Simulation summary

At the r²SCAN level, the neutral N vacancy (next to 5 Ti and 1 V) in ZrTi₄VN₆ in No. 1 (36-atom cell, from the pure elements) shows a ΔE_f of 2.89 eV.